Calculated properties

Task: estimate the r2SCAN+rVV10 result for a surface O atom (bonded to Ti, and to Ti of the adsorbate; accepting an H bond from O; 0.1 Å above the adsorbate-free surface's top heavy atom) beside the adsorbed product of the step O-H* + Ti(C5Me5)(OMe)3 → O-Ti(C5Me5)(OMe)2* + MeOH on hydroxylated anatase TiO2(001) surface (4.7 terminal OH/nm²) (surface concentration Γ = 0.78 nm⁻²) (remark: the real surface's full reconstruction is left out; the product may have lower forms).
Answer: bond length d(O-Ti) 1.79 Å, interatomic distance of the O-Ti bond (substrate to adsorbate) 1.92 Å and d(H···A) of the H-bond accepted from O 1.64 Å